C54-TiSi$_{2}$(001), restructured from the clean surface, after adsorbing 11.5 S per nm² (1.57 nm² cell) was studied in r2SCAN+rVV10 (remark: a rebuilt layer, which a real surface needn't reach; from a provisional projection), where its mean ICOHP of the intact back bonds to Si, Ti before the modification (surface Si bonded to 1 S of the added atoms) equals -2.44 eV and its mean ICOHP of the intact back bonds to Si, Ti after the modification (surface Si bonded to 1 S of the added atoms) equals -2.42 eV.